| Crystal | Space group | Method | Result |
|---|---|---|---|
| monoclinic Na₂BeB₂O₅ | #15 | r2SCAN+rVV10 | net magnetic moment 0.00 μB per atom |
| tetragonal Cu₂MnSiTe₄ (001) | #121 | r2SCAN | adsorption energy of H by r2SCAN 0.40 eV; adsorption energy of CH3 by r2SCAN 1.60 eV; adsorption energy of H less that of CH3 by r2SCAN -1.19 eV |